Calculated properties

Ca4GeP4 in P42/nmc, interstitial H by DD-RSH-CAM -> E(0/+) - E_VBM 0.93 eV, E_CBM - E(0/+) 0.03 eV
(1 0 1)-oriented BaMn2P2 surface in I4/mmm, no. 139, P-terminated, with Mn beneath, from the bulk band edges by hybrid DFT (HSE06) -> ionization potential (IP) 4.91 eV
Bi2Si3O9 in P63/m, no. 176 by DFT (r2SCAN) -> heat of formation -2.45 eV/atom
Cu2HgSiTe3Se in Cm, no. 8, F at the Se position (F_Se) by hybrid DFT (HSE06) -> E(0/+) - E_VBM 0.70 eV, E_CBM - E(0/+) 0.00 eV
orthorhombic perovskite lanthanum indium oxide, Sn at the In position (Sn_In), defect formation energy minimized over growth conditions by r2SCAN with HSE06 band edges (remark: further charges may be stable) -> formation energy ΔEf with the Fermi level at the center of the bandgap -0.65 eV
TiNiP in Pnma, (001) surface, ending in Ti over P by DFT (r2SCAN) -> surface formation energy 2.33 J/m^2
(10-14)-oriented Li2AgGe surface in R-3m, no. 166, terminated by 2 Li, with AgGe beneath by DFT (r2SCAN) -> electron work function 2.76 eV
cubic yttrium sesquioxide in Ia-3, no. 206, Hf-vacancy pair (Hf_Y–V_Y) by hybrid DFT (HSE06) (remark: the host may rearrange around Hf_Y–v_Y(+1)) -> binding energy Eb (Hf_Y• + V_Y× → (Hf_Y–V_Y)•, isolated defects minus complex) 0.33 eV